Simulation summary

DD-RSH-CAM predicts that the Ta interstitial (Ta<sub>i</sub>) in 4H-silicon carbide in P6<sub>3</sub>mc (remark: a lower state may be missing; this method missed its lab check on levels) has a PL band width W(300 K) for hole capture by the +1 state of 0.41 eV. r²SCAN predicts that rock-salt ScBi in Fm-3m (r2SCAN structure) (remark: without dispersion, so weakly bound layers or chains may lie too far apart) has a specific Sharvin conductance, (001) plane of 0.136 ×10¹⁵ S/m², a specific Sharvin conductance, (110) plane of 0.139 ×10¹⁵ S/m² and a specific Sharvin conductance, (111) plane of 0.142 ×10¹⁵ S/m². harmonic transition-state theory on rev-vdW-DF2 predicts that the reaction Al(CH3)2Cl* → Al(CH3)Cl* + CH3* on Al/Ir-terminated IrAl(110) (remark: this method missed its lab check on barriers; only an estimate, as no saddle converged) has a log10 of the forward rate coefficient in s⁻¹ at 200 °C of 12.4, a log10 of the forward rate coefficient in s⁻¹ at 300 °C of 12.7, a log10 of the forward rate coefficient in s⁻¹ at 400 °C of 12.9, a log₁₀(k_−1/s⁻¹), reverse step, per site with θ = 1 for each reacting adsorbate, T = 300 °C of 9.5 and a common logarithm of the reaction probability per molecule striking the surface from the gas at 300 °C of 0.0. HSE06-D3(BJ)//r²SCAN+rVV10 gives the reaction Cl* + H* → HCl(g) (recombinative desorption) at the two atoms of one dimer (Si-Cl and Si-H) on otherwise clean (2×1)-Si(001) with a lone As atom right below the active site (2.36 nm² surface cell) (remark: r2SCAN+rVV10 missed its lab check on barriers; a lower path may exist; its electronic state is in doubt; no saddle was found) an activation energy of 2.94 eV. binary-encounter-Bethe (BEB) theory on Hartree-Fock orbitals with an ωB97M-V threshold gives gaseous AuO (name: gold monoxide) (remark: not checked against measurements; Hartree-Fock's electronic state may differ from DFT's) a total cross section for ionization by electron impact at 10 eV of 0.0119 Å², a total cross section for ionization by electron impact at 12 eV of 0.199 Å², a total cross section for ionization by electron impact at 15 eV of 0.876 Å², a total cross section for ionization by electron impact at 20 eV of 2.43 Å², a total cross section for ionization by electron impact at 30 eV of 4.60 Å² and a total cross section for ionization by electron impact at 50 eV of 6.48 Å². ωB97M-V//ωB97X-D3(BJ) predicts that gaseous Si(SiH3)F (name: fluoro(silyl)silicon) has a Si 3p character of the orbital vacated on vertical ionization of 65 %, a Si 3s character of the orbital vacated on vertical ionization of 16 %, a H 1s character of the orbital vacated on vertical ionization of 7 %, a F 2p character of the orbital vacated on vertical ionization of 6 %, a proportion of the orbital vacated on vertical ionisation lying outside the occupied shells of the free atoms of 6 % and a r<sub>rms</sub> (ionized orbital, vertical ionization) of 1.9 Å. transition-state theory on RPBE//r²SCAN+rVV10 gives the reaction Ge2H6(g) → GeH3* + GeH3* (dissociative adsorption) at the two atoms of one dimer (bare Si and bare Si) on otherwise H-covered Si(001)-2×1, with one Sb atom just under the site (2.36 nm² cell) (remark: r2SCAN+rVV10 missed its lab check on barriers) a log10 r (r in s⁻¹ per free site), from the gas phase at 1 Torr and 400 °C of -5.4, a log10 r (r in s⁻¹ per free site), from the gas phase at 1 Torr and 600 °C of -3.6, a log10 r (r in s⁻¹ per free site), from the gas phase at 1 Torr and 800 °C of -2.4 and a log10 r (r in s⁻¹ per free site), from the gas phase at 1 Torr and 1000 °C of -1.6. HSE gives an adatom of S on the Se face of free-standing Janus 2H-MoSSe monolayer (remark: such values missed their lab check) an acceptor ionization energy (0/-1) of 2.40 eV, an E<sub>CBM</sub> - E(0/-1) of -0.29 eV and an ε(0/-1) − E<sub>vac</sub> of -3.67 eV. transition-state theory on rev-vdW-DF2//r²SCAN+rVV10 predicts that the reaction N-H* + SiH3Me → N-SiH2Me* + H2 (SiH3Me = methylsilane) on amorphous Si<sub>2</sub>N<sub>2</sub>O (1.7 NH<sub>2</sub>/nm², 3.4 OH/nm², 3.4 NH/nm²) (1.18 nm² slab cell, gas phase at 10 Pa) (remark: this method missed its lab check on sticking probabilities; its edge-sharing tetrahedra may be unusually reactive; one patch of a glass that a learned potential made; the slab has a lower form; with estimated vibrations) has a log10 of the net turnover frequency in s⁻¹ at 150 °C, neglecting competing reactions of -13.0, a log10 of the net turnover frequency in s⁻¹ at 250 °C, neglecting competing reactions of -10.5, a log10 of the net turnover frequency in s⁻¹ at 350 °C, neglecting competing reactions of -8.8 and a log10 of the net turnover frequency in s⁻¹ at 450 °C, neglecting competing reactions of -7.5. r²SCAN+rVV10 gives the band of the bend of OH bonded to two Ga (mixed with the bend of OH bonded to Ga; the 4th highest in wavenumber of 6 such; 2 modes per cell) on Ga<sub>2</sub>O<sub>3</sub>(010) (β phase, hydroxylated, terminal OH 5.8/nm², bridging OH 5.8/nm²) (cell area 1.4 nm²) (remark: not checked against measurements; noisy force constants) an IR band intensity per simulation cell (electric field along the surface normal) of 73 km/mol. HSE predicts that F_O in amorphous In-Ga-Zn-O (In:Ga:Zn = 4:2:3) (at an O site with original In–O bond lengths of 2.07, 2.10 and 2.17 Å, E<sub>F</sub> at the CBM, referenced to ½F<sub>2</sub> and ½O<sub>2</sub>) (remark: a learned potential made the glass; not checked against measurements; one site in one model) has a formation energy at charge +1 of -1.45 eV. dielectric-dependent r²SCAN hybrid on r²SCAN geometries predicts that N on Si's site at the Frank partial of interstitial type in Si in Fd-3m (Burgers vector 1/3⟨111⟩, line along ⟨110⟩, fault plane (111), core structure: 5/7 ring, with every atom fourfold, one defect per 15.4 Å of line) (remark: the same calculation in r2SCAN missed its lab check) has an E<sub>b</sub> to the dislocation (q = 0, E<sub>b</sub> > 0 attractive) of 2.49 eV. rev-vdW-DF2 predicts that AlH(hfac) adsorbed on Al-terminated θ-CuAl2(001) (hfac: hexafluoroacetylacetonate) has a shortest Al_ads–Al_surf distance of 2.66 Å, a shortest O-Al distance (adsorbate O, surface Al) of 1.89 Å, a shortest C-Al distance (adsorbate C, surface Al) of 2.23 Å, an Al–H bond distance in the adsorbate of 1.58 Å, a longest Al-O bond length in the adsorbate of 1.88 Å and a longest O-C bond length in the adsorbate of 1.47 Å. r²SCAN gives an O atom (bonded to 3 Ga; 3.67 Å from the defect) at interstitial H (charge -1; as a hydroxyl; nearest metals Ga at 2.3 Å, Ga at 2.5 Å, Ga at 2.6 Å, Zn at 3.1 Å and Zn at 3.1 Å) in amorphous Ga-Zn oxide (Ga:Zn = 1:2) (remark: such values missed their lab check; a learned potential made the glass; metals trap two of the electrons, and in HSE06 such forms are almost never as stable as charge +1) a C_Q (e²qQ/h) of ¹⁷O of 6.01 MHz and an electric field gradient asymmetry parameter of 0.44. r²SCAN+rVV10//rev-vdW-DF2 predicts that the reaction Ru(CH3NC(CH3)NCH2)(Me-amd)(CO)2* → Ru(Me-amd)(CO)2* + CH3NC(CH3)NCH2* on Ru(10-15) (Me-amd: N,N'-dimethylacetamidinate) (remark: the same calculation in rev-vdW-DF2 missed its lab check; further bonds break past the saddle) has a forward barrier E<sub>a</sub>,fwd, referenced to the adsorbed reactant of 0.39 eV. rev-vdW-DF2 on r²SCAN+rVV10 geometries predicts that one Ni adatom on free-standing monolayer 1H-MoS<sub>2</sub> with two S vacancies, one per face at the closest possible separation, under 2% biaxial tensile strain (remark: the same calculation in r2SCAN+rVV10 missed its lab check; the top is a crossing of two electronic states) has a saddle-point energy for passing through, measured from the free-atom limit of -3.07 eV and a transition-state energy for passing through the sheet, relative to an adatom on the pristine sheet of 0.43 eV. r²SCAN gives a Zn atom (bonded to 4 O at 1.93 to 2.11 Å) in a-InGaZnO (In:Ga:Zn = 3:1:2) (defect-free quenched configuration #7) (remark: such values missed their lab check; a learned potential made the glass) a C_Q(⁶⁷Zn) of -20.3 MHz and an electric field gradient asymmetry parameter of 0.86. ωB97M-V/C-PCM//B3LYP-D4 predicts that Si–H bond scission in Si(OH)<sub>2</sub>F-H by F⁻(aq) (microsolvated by 3 extra waters, 1 mol/L etchant, associative route) (remark: this method missed its lab check) has a ΔG of the reactant complex vs. separated reactants (25 °C) of 4.1 kJ mol⁻¹, a ΔG of TS1 for Si-F bond formation at 25 °C with respect to the separate reactants of 13.9 kJ mol⁻¹, a G(first intermediate, adduct) − G(separated reactants) at 25 °C of -6.5 kJ mol⁻¹, a ΔG(isolated reactants → transition state 2) for cleavage of the Si–H bond at 25 °C of 69.5 kJ mol⁻¹, a ΔG of the second intermediate vs. separated reactants (bond broken, new group bound to the center, 25 °C) of 52.2 kJ mol⁻¹ and a relative free energy of TS3 (2 H transfers, 25 °C, isolated reactants = 0) of 56.3 kJ mol⁻¹. r²SCAN+rVV10 predicts that (0001)-oriented wurtzite Al<sub>0.67</sub>Sc<sub>0.33</sub>N between shorted (110)-oriented molybdenum electrodes (8 cation planes thick, ordered alloy with zigzag chains of the rarer cation, bcc Mo strained to fit the film, abrupt single-domain model, with 1 N added for each outermost cation at its top interface, polarized toward the top interface, planes counted from the interface that the polarization points away from) (remark: not checked against measurements) has an average Bader charge of the cations in cation plane 1 of 2.18 e, an average Bader charge of the cations in cation plane 2 of 2.22 e, an average Bader charge of the cations in cation plane 3 of 2.22 e, an average Bader charge of the cations in cation plane 4 of 2.22 e, an average Bader charge of the cations in cation plane 5 of 2.22 e and an average Bader charge of the cations in cation plane 6 of 2.22 e. ωB97M-V//ωB97X-D3(BJ) gives the gas-phase dissociative electron attachment e⁻ + B(NMe2)2 → B(NMe2) + NMe2⁻ (remark: not checked against measurements) a thermodynamic threshold (T = 0 K) of 2.69 eV. r²SCAN+rVV10 predicts that one NO molecule in amorphous SiOCN containing 11 atomic percent hydrogen (modeled as Si<sub>40</sub>O<sub>40</sub>N<sub>18</sub>C<sub>10</sub>H<sub>14</sub>) (energetically preferred site in one glass model, centered 3 Å from the nearest atom of the unperturbed network, closest approach O–H at 2.45 Å, guest at rest) (remark: the glass is a bond-switching model; the search can miss sites where the gas takes an electron or reacts) has a maximum guest harmonic frequency in the frozen-host approximation of 1960 cm⁻¹, a rigid-host harmonic frequency ω of guest mode 2 (in descending order of frequency) of 130 cm⁻¹, a 3rd highest harmonic frequency of the guest (host atoms fixed) of 90 cm⁻¹, a rigid-host harmonic frequency ω of guest mode 4 (in descending order of frequency) of 80 cm⁻¹, a rigid-host harmonic frequency ω of guest mode 5 (in descending order of frequency) of 60 cm⁻¹ and a rigid-host harmonic frequency ω of guest mode 6 (in descending order of frequency) of 40 cm⁻¹. HSE gives oxygen vacancy in Pt(111)/a-ZrO<sub>2</sub>/Pt(111) stack (interface 1, 2.1 Å from the electrode's outermost plane, site bonded to 1 Pt and 3 Zr, 9.9×10¹³ /cm²) (remark: one site in one model; includes a wider rearrangement of the stack; run without spin; not checked against measurements) an E<sub>f</sub> at the electrode's E<sub>F</sub> (O<sub>2</sub> molecule reference) of 1.54 eV, an O scavenging energy, site to electrode interstitial (negative if favorable) of 2.43 eV and a segregation energy of this site's O to the nearer interface (negative = segregation favored) of 0.15 eV. r²SCAN with semicore states predicts that an O atom (bonded to 2 In and 1 Ga at 1.86 to 2.10 Å) in a-InGaZnO<sub>4</sub> at a low density of 5.53 g/cm³ (defect-free quenched configuration #6) (remark: such values missed their lab check; a learned potential made the glass) has a C_Q (e²qQ/h) of ¹⁷O of 4.91 MHz. transition-state theory on HSE06-D3(BJ)//r²SCAN+rVV10 predicts that H2 adsorbed on amorphous HfO2 with 6.7 OH per nm², carrying the product of O-H* + Ru(EtCp)2 → O-Ru(EtCp)* + EtCpH (1.19 nm² cell, gas at 10 Pa) (remark: not checked against measurements; one patch of a glass that a learned potential made; the adsorbed molecule has a nearly broken bond; the reference surface relaxed to a lower form) has a common logarithm of the fraction of sites occupied by the intact molecule at equilibrium at 250 °C, disregarding reactions of -8.9.